Computed values

Formula & Symmetry & System & Theory & Remark & Result \\
\hline
monoclinic HfO2 & P21/c & Co on Hf's site, charge +1, spin 1, about C1 symmetry, nucleus: O with 1 Co at 1.83 Å and 2 Hf at 2.11 to 2.16 Å, 1.83 Å from the atom with the most spin & r²SCAN on HSE06 geometries & a lower, rearranged state exists; the ground state is unsure; in a test radical the isotropic part was over 25% off the all-electron value & ¹⁷O Fermi contact term -8.10 MHz; anisotropic ¹⁷O hyperfine coupling constant b (A∥ = a + 2b) -10.0 MHz \\
IGZO (InGaZnO4) & P2/m & N–Ga defect pair (N(O)–Ga(Zn)), Ga and Zn ordered in rows, charge +1, spin 1/2, on the O site with 2 Ga and 2 Zn at a mean 2.03 Å, about Cs symmetry, nucleus: O with 1 Ga at 1.91 Å and 3 In at 2.20 to 2.21 Å, 2.8 Å from the atom with the most spin & r²SCAN on HSE06 geometries & in a test radical the isotropic part was over 25% off the all-electron value & ¹⁷O Fermi contact term -6.72 MHz; anisotropic ¹⁷O hyperfine coupling constant b (A∥ = a + 2b) -5.61 MHz \\
monoclinic zirconia & - & Cl dopant on an O site, charge 0, spin 1/2, on the O site with 3 Zr at a mean 2.09 Å, about C1 symmetry, nucleus: O with 4 Zr at 2.10 to 2.30 Å, 2.1 Å from the atom with the most spin & r²SCAN on HSE06 geometries & in a test radical the isotropic part was over 25% off the all-electron value & ¹⁷O Fermi contact term -2.89 MHz; anisotropic ¹⁷O hyperfine coupling constant b (A∥ = a + 2b) -6.30 MHz \\
α-quartz silica & - & Ga–B defect pair (Ga(Si)–B(Si)), charge -1, spin 1/2, about C1 symmetry, nucleus: O with 1 B at 1.44 Å and 1 Si at 1.60 Å, 2.3 Å from the atom with the most spin & r²SCAN on HSE06 geometries & in a test radical the isotropic part was over 25% off the all-electron value & ¹⁷O Fermi contact term -20.5 MHz; anisotropic ¹⁷O hyperfine coupling constant b (A∥ = a + 2b) -16.5 MHz \\
hexagonal lanthanum oxide & - & C dopant on a La site, charge +3, spin 1, about C1 symmetry, nucleus: O with 1 C at 1.28 Å and 3 La at 2.67 to 3.18 Å, 3.13 Å from the atom with the most spin & DD-PBE0 on HSE06 geometries & a lower, rearranged state exists; not fully relaxed & ¹⁷O Fermi contact term -7.85 MHz; anisotropic ¹⁷O hyperfine coupling constant b (A∥ = a + 2b) -3.58 MHz; site spin magnetisation (Voronoi-cell integration) 0.050 electrons \\
alpha-Al2O3 & R-3c & C on O's site next to interstitial H, charge 0, spin 1/2, about C1 symmetry, nucleus: O with 4 Al at 1.84 to 2.04 Å, 2.59 Å from the atom with the most spin & r²SCAN on HSE06 geometries & in a test radical the isotropic part was over 25% off the all-electron value & ¹⁷O Fermi contact term -25.8 MHz; anisotropic ¹⁷O hyperfine coupling constant b (A∥ = a + 2b) -7.38 MHz \\
β-Ga2O3 & C2/m & C on O's site next to F on O's site, charge 0, spin 1/2, on the O site with 3 Ga at a mean 1.91 Å and the O site with 3 Ga at a mean 1.87 Å, about C1 symmetry, nucleus: O with 3 Ga at 1.87 to 1.93 Å, 3.04 Å from the atom with the most spin & r²SCAN on HSE06 geometries & this charge is never the stable one; in a test radical the isotropic part was over 25% off the all-electron value & ¹⁷O Fermi contact term -6.27 MHz; anisotropic ¹⁷O hyperfine coupling constant b (A∥ = a + 2b) -2.43 MHz \\
rutile titanium dioxide & P42/mnm & Al dopant on a Ti site, charge 0, spin 1/2, about C1 symmetry, nucleus: O with 2 Ti at 1.92 to 1.94 Å and 1 Al at 1.94 Å, 2.7 Å from the atom with the most spin & DD-PBE0 on HSE06 geometries & - & ¹⁷O Fermi contact term -4.91 MHz; anisotropic ¹⁷O hyperfine coupling constant b (A∥ = a + 2b) -5.08 MHz; site spin magnetisation (Voronoi-cell integration) 0.029 electrons \\